Formula  Space group  Case  Functional  Electron band mass [m0]
CuTeBr  #91  carriers: electrons  HSE06 with spin-orbit coupling where it matters, over all directions  0.59